Computed values

According to DFT (r2SCAN), Rb2TeF7 (C2/c) has an E(VB) − E(VB−1) in the spin channel of the valence-band maximum of 2.37 eV.
According to r2SCAN+rVV10, Zn$_{4}$MnTe$_{5}$ (I$\bar{4}$) has an E(VB) − E(VB−1) in the spin channel of the valence-band maximum of 0.00 eV.
At the r2SCAN+U level, Li$_{5}$Co$_{3}$O$_{8}$ (P1) shows an E(VB) − E(VB−1) in the spin channel of the valence-band maximum of 0.03 eV.
According to r2SCAN+U, CsCr2ThO8 (P-1) has an E(VB) − E(VB−1) in the spin channel of the valence-band maximum of 0.01 eV.
At the r2SCAN+U level, FePtSbO$_{6}$ (P$\bar{3}$1c) shows an E(VB) − E(VB−1) in the spin channel of the valence-band maximum of 0.07 eV.
At the r2SCAN+U level, PbCrReO$_{6}$ (P312) shows an E(VB) − E(VB−1) in the spin channel of the valence-band maximum of 0.18 eV.
According to r2SCAN+U, Sr2NiPdO5 (Cmc21) has an E(VB) − E(VB−1) in the spin channel of the valence-band maximum of 0.20 eV.
At the r2SCAN+U level, MgNiP$_{2}$O$_{7}$ (P2$_{1}$/c) shows an E(VB) − E(VB−1) in the spin channel of the valence-band maximum of 0.00 eV.